Relaxed structures from a DFT study of Fe on W's site beside O on Se's site in free-standing monolayer 2H-WSe2

They can include metastable forms and reference structures, such as a clean host or a free molecule. Learned potentials proposed many of the starting structures, and made any amorphous part.

A slab (FeOSe71W35, charge -1, net moment 3 μB), relaxed in rev-vdW-DF2:
108
Lattice="19.8263 0 0 -9.9132 17.1701 0 0 0 19" pbc="T T F"
Se 0 2.049 7.649
Se 3.273 1.906 7.931
Se 16.553 1.906 7.93
Se -1.675 4.812 7.899
Se 1.675 4.812 7.899
Se 0 7.667 7.933
Se 6.596 1.909 7.972
Se 9.913 1.91 7.985
Se 13.23 1.91 7.972
Se 4.959 4.769 7.96
Se 8.261 4.765 7.988
Se 11.566 4.766 7.988
Se 14.867 4.769 7.96
Se -3.311 7.646 7.961
Se 3.311 7.646 7.961
Se 6.61 7.628 7.985
Se 9.913 7.624 7.992
Se 13.217 7.628 7.985
Se -4.96 10.495 7.978
Se -1.655 10.507 7.969
Se 1.655 10.507 7.969
Se 4.96 10.495 7.977
Se 8.26 10.482 7.987
Se 11.567 10.482 7.987
Se -6.617 13.35 7.97
Se 6.618 13.35 7.969
Se 9.913 13.326 7.961
Se -3.309 13.357 7.976
Se 0 13.362 7.973
Se 3.309 13.357 7.975
Se -8.312 16.219 7.97
Se -4.955 16.209 7.951
Se -1.653 16.219 7.976
Se 1.653 16.219 7.976
Se 4.956 16.21 7.95
Se 8.314 16.219 7.97
Fe 0 0.255 9.489
W -1.525 2.872 9.514
W 1.525 2.872 9.514
W 6.595 0 9.647
W 13.231 0 9.646
W 4.917 2.861 9.633
W 14.91 2.861 9.632
W -3.302 5.726 9.628
W 0 5.739 9.582
W 3.302 5.726 9.628
W -1.649 8.589 9.638
W 1.649 8.589 9.638
W -4.967 14.316 9.649
W 4.967 14.316 9.648
W 8.287 14.28 9.647
W 11.539 14.28 9.647
W -6.638 17.143 9.607
W 6.638 17.143 9.607
W 9.913 0.001 9.659
W 8.248 2.855 9.663
W 11.578 2.855 9.662
W 6.598 5.716 9.66
W 9.913 5.717 9.671
W 13.229 5.716 9.66
W -4.951 8.585 9.658
W 4.951 8.585 9.658
W 8.258 8.577 9.67
W 11.568 8.577 9.67
W -6.604 11.448 9.661
W -3.307 11.449 9.656
W 3.307 11.449 9.655
W 6.604 11.448 9.661
W 9.913 11.439 9.664
W 0 11.453 9.651
W -1.654 14.311 9.655
W 1.654 14.311 9.655
O -0.001 2.065 10.546
Se 3.161 1.909 11.248
Se 16.665 1.91 11.248
Se 6.562 1.907 11.326
Se 9.913 1.906 11.34
Se 13.264 1.907 11.325
Se -1.612 4.727 11.261
Se 1.612 4.727 11.262
Se 4.925 4.754 11.323
Se 8.25 4.761 11.344
Se 11.577 4.761 11.344
Se 14.902 4.754 11.323
Se -3.288 7.619 11.324
Se 0 7.612 11.303
Se 3.288 7.62 11.324
Se 6.597 7.623 11.343
Se 13.229 7.622 11.343
Se -4.954 10.494 11.341
Se -1.65 10.49 11.329
Se 1.65 10.49 11.328
Se 4.954 10.494 11.341
Se 8.256 10.491 11.345
Se 11.57 10.49 11.345
Se 9.913 13.349 11.347
Se -6.621 13.369 11.336
Se -3.314 13.362 11.332
Se 0 13.358 11.335
Se 3.315 13.362 11.331
Se 6.621 13.369 11.335
Se -4.992 16.232 11.318
Se -1.664 16.221 11.333
Se 1.665 16.221 11.332
Se 4.992 16.232 11.317
Se -8.336 16.276 11.255
Se 8.335 16.276 11.255
Se 9.913 7.625 11.351

A slab (FeOSe71W35, charge -2, net moment 4 μB), relaxed in rev-vdW-DF2:
108
Lattice="19.8263 0 0 -9.9132 17.1701 0 0 0 19" pbc="T T F"
Se -0.034 2 7.659
Se 3.248 1.895 7.937
Se 16.518 1.931 7.904
Se -1.68 4.805 7.889
Se 1.659 4.792 7.893
Se -3.312 7.645 7.95
Se -0.003 7.66 7.927
Se -4.942 16.198 7.94
Se 4.965 16.218 7.932
Se 8.317 16.24 7.945
Se 6.586 1.903 7.966
Se 9.905 1.909 7.978
Se 13.218 1.913 7.965
Se 4.949 4.761 7.954
Se 8.252 4.764 7.982
Se 11.558 4.768 7.98
Se 14.857 4.78 7.952
Se 3.306 7.639 7.954
Se 6.604 7.627 7.977
Se 9.908 7.627 7.985
Se 13.212 7.633 7.978
Se -4.954 10.49 7.969
Se -1.65 10.504 7.96
Se 1.658 10.505 7.958
Se 4.962 10.498 7.97
Se 8.259 10.487 7.98
Se 11.568 10.485 7.98
Se -6.596 13.335 7.952
Se 9.917 13.334 7.956
Se -3.299 13.351 7.968
Se 0.005 13.36 7.964
Se 3.313 13.361 7.967
Se 6.625 13.364 7.957
Se -8.274 16.182 7.954
Se -1.648 16.215 7.969
Se 1.656 16.22 7.966
Fe 0.091 0.21 9.507
W -1.589 2.872 9.509
W 1.481 2.862 9.515
W 16.524 0.029 9.59
W 4.907 2.854 9.625
W 14.895 2.872 9.622
W -3.301 5.732 9.619
W -0.007 5.731 9.575
W 3.289 5.718 9.619
W -4.949 8.584 9.65
W -1.651 8.587 9.628
W 1.646 8.588 9.628
W 4.948 8.585 9.649
W -3.3 11.444 9.647
W 0.005 11.451 9.642
W 3.306 11.451 9.645
W -4.955 14.305 9.641
W -1.648 14.306 9.647
W 1.657 14.312 9.645
W 4.973 14.324 9.635
W 8.288 14.295 9.631
W 11.574 14.256 9.636
W -6.619 17.115 9.601
W -3.313 17.162 9.64
W 3.321 17.165 9.635
W 9.915 -0.001 9.651
W 8.239 2.852 9.655
W 11.566 2.858 9.654
W 6.588 5.715 9.652
W 9.906 5.718 9.663
W 13.219 5.722 9.652
W 8.252 8.579 9.661
W 11.565 8.581 9.662
W -6.594 11.444 9.653
W 9.915 11.444 9.655
W 6.605 11.46 9.651
O -0.025 2.042 10.531
Se 3.145 1.897 11.233
Se 8.364 16.319 11.217
Se 6.554 1.902 11.317
Se 9.906 1.904 11.331
Se 13.253 1.908 11.313
Se 16.629 1.925 11.254
Se -1.623 4.727 11.258
Se 1.6 4.719 11.259
Se 4.914 4.748 11.312
Se 8.241 4.76 11.334
Se 11.569 4.763 11.335
Se 14.893 4.764 11.312
Se -3.288 7.619 11.317
Se -0.003 7.609 11.292
Se 3.283 7.615 11.312
Se 6.591 7.623 11.333
Se 9.908 7.628 11.341
Se 13.226 7.627 11.334
Se -4.947 10.489 11.333
Se -1.644 10.486 11.319
Se 1.653 10.489 11.319
Se 4.955 10.499 11.328
Se 8.255 10.498 11.333
Se 11.57 10.495 11.336
Se -6.603 13.354 11.336
Se -3.304 13.355 11.324
Se 0.007 13.356 11.326
Se 3.321 13.367 11.318
Se 6.63 13.387 11.322
Se 9.913 13.361 11.328
Se -8.304 16.242 11.258
Se -4.978 16.219 11.316
Se -1.658 16.216 11.325
Se 1.67 16.222 11.323
Se 5.005 16.241 11.306
